compound	symmetry	case	functional	result
ScCu2	I4/mmm	-	isotropic Eliashberg theory in r2SCAN	Tc from the isotropic Eliashberg equations using r2SCAN with any SOC correction applied 0.0 K
Ni3Sn-type Ti3In	-	-	isotropic Eliashberg theory in r2SCAN	Tc from the isotropic Eliashberg equations using r2SCAN with any SOC correction applied 0.0 K
Sc3MgRu2	P4/mmm	-	isotropic Eliashberg theory in r2SCAN	Tc from the isotropic Eliashberg equations using r2SCAN with any SOC correction applied 0.0 K
Ba4Nb3O10	I4/mmm	-	isotropic Eliashberg theory in r2SCAN	Tc from the isotropic Eliashberg equations using r2SCAN with any SOC correction applied 0.0 K
Nd3As2Se	Immm	-	isotropic Eliashberg theory in r2SCAN	Tc from the isotropic Eliashberg equations using r2SCAN with any SOC correction applied 0.0 K
La3RuAg	Pnma	-	isotropic Eliashberg theory in r2SCAN	Tc from the isotropic Eliashberg equations using r2SCAN with any SOC correction applied 2.5 K
ScHfRuRh	F-43m	spin-orbit: if heavy	Eliashberg theory (on r2SCAN's linear response, with PBEsol's spin-orbit correction)	Tc from the isotropic Eliashberg equations using r2SCAN with any SOC correction applied 0.0 K; superconducting transition temperature from anisotropic Eliashberg theory in r2SCAN, including any correction for spin-orbit coupling 0.0 K; λ 0.12; ωln 17.8 meV; Sommerfeld coefficient γ (r2SCAN, SOC-corrected where applicable) 2.75 mJ/(mol K²); λ⟨ω²⟩ (r2SCAN, with any SOC correction) 46 meV²
Sr2CuGa	Amm2	spin-orbit: if heavy	isotropic Eliashberg theory in r2SCAN	Tc from the isotropic Eliashberg equations using r2SCAN with any SOC correction applied 0.4 K
Sc3SiSe2	Immm	spin-orbit: if heavy	isotropic Eliashberg theory in r2SCAN	Tc from the isotropic Eliashberg equations using r2SCAN with any SOC correction applied 0.0 K
MgZr2Ga2	P4/mbm	-	isotropic Eliashberg theory in r2SCAN	Tc from the isotropic Eliashberg equations using r2SCAN with any SOC correction applied 0.0 K
CaCu6In6	Immm	-	isotropic Eliashberg theory in r2SCAN	Tc from the isotropic Eliashberg equations using r2SCAN with any SOC correction applied 0.0 K
Pd3B	Pnma	-	isotropic Eliashberg theory in r2SCAN	Tc from the isotropic Eliashberg equations using r2SCAN with any SOC correction applied 0.0 K